SrTeO3 (P1)
functional: an optimally tuned hybrid (PBE-based)
tuned short-range exact-exchange mixing parameter: 25.9 %
Wannier function spread (tuning orbital): 3.26 Å²

pyrochlore Y2Ti2O7 (Fd-3m)
functional: an optimally tuned hybrid (PBE-based)
tuned short-range exact-exchange mixing parameter: 23.2 %
Wannier function spread (tuning orbital): 1.18 Å²

ScTlOF₂ (P4/mmm)
functional: an optimally tuned hybrid (PBE-based)
tuned short-range exact-exchange mixing parameter: 21.1 %
Wannier function spread (tuning orbital): 1.37 Å²

cadmium silicon diphosphide (I4̄2d)
functional: an optimally tuned hybrid (PBE-based)
tuned short-range exact-exchange mixing parameter: 22.7 %
Wannier function spread (tuning orbital): 3.11 Å²

ZnCaSi₂O₆ clinopyroxene
functional: an optimally tuned hybrid (PBE-based)
tuned short-range exact-exchange mixing parameter: 34.1 %
Wannier function spread (tuning orbital): 0.88 Å²

AlInO₂ (I4̄2d)
functional: an optimally tuned hybrid (PBE-based)
tuned short-range exact-exchange mixing parameter: 42.1 %
Wannier function spread (tuning orbital): 2.57 Å²

AuPH₂ (I4̄2d)
functional: an optimally tuned hybrid (PBE-based)
tuned short-range exact-exchange mixing parameter: 33.6 %
Wannier function spread (tuning orbital): 3.60 Å²

monoclinic lanthanum orthoniobate
functional: an optimally tuned hybrid (PBE-based)
tuned short-range exact-exchange mixing parameter: 23.3 %
Wannier function spread (tuning orbital): 1.12 Å²

HgZn3Ge2S8 (C2)
functional: an optimally tuned hybrid (PBE-based)
tuned short-range exact-exchange mixing parameter: 30.2 %
Wannier function spread (tuning orbital): 1.94 Å²

LuNa₃Sb₂F₁₂ (P3)
functional: an optimally tuned hybrid (PBE-based)
tuned short-range exact-exchange mixing parameter: 42.2 %
Wannier function spread (tuning orbital): 5.62 Å²

BiSbF₆ (Pm)
functional: an optimally tuned hybrid (PBE-based)
tuned short-range exact-exchange mixing parameter: 36.2 %
Wannier function spread (tuning orbital): 0.61 Å²